We ran DFT (PBE) on Ge1 In2 O7 Si1 in Cm (+0.8% uniaxial strain along [001]) (remark: doubtful) and found that its hole mass (harmonic mean over directions) is 2.447 m_e.

We ran PBE+D4 on zinc-blende GaAs in F-43m and found that its hole mass (harmonic mean over directions) is 0.059 m_e. When it is measured, the hole mass is 0.5 m_e (zinc blende).

When Hf1 O6 Pb2 Ti1 in Fm-3m is calculated with r2SCAN meta-GGA, the hole mass (harmonic mean over directions) is 0.469 m_e.

When Al5 As6 Ga1 in Pmm2 (+1% uniaxial strain along [010]) is calculated with DFT (PBEsol), the hole mass (harmonic mean over directions) is 0.205 m_e, the energy relative to the unstrained cell is 0.728 meV/atom and the uniaxial stress, positive in tension is 1.037 GPa.

We ran DFT (PBE) on Mo3 S4 Te4 W1 in Pm (+3% biaxial strain in the (001) plane, other dimensions held) and found that its hole mass (harmonic mean over directions) is 0.969 m_e.

When InAlPAs in Pmm2 (+2% uniaxial strain along [100]) is calculated with DFT (PBE), the hole mass (harmonic mean over directions) is 0.187 m_e.

When Ba1 O2 Sn1 in P4mm is calculated with optB88-vdW (remark: doubtful), the hole mass (harmonic mean over directions) is 1.035 m_e.

When Ba1 Cl1 F1 in P4/nmm (-1.5% biaxial strain in the (100) plane) is calculated with DFT (PBEsol), the hole mass (harmonic mean over directions) is 1.330 m_e, the energy relative to the unstrained cell is 3.131 meV/atom and the mean in-plane stress, positive in tension is -1.327 GPa.